Formula	Theory	ΔE$_{v}$ (SeO$_{2}$ relative to BaBr$_{2}$) [eV]	ΔE$_{c}$ (SeO$_{2}$ relative to BaBr$_{2}$) [eV]
SeO$_{2}$(100)/BaBr$_{2}$(001) interface	r2SCAN+rVV10 with HSE06 band edges	-1.68	-1.86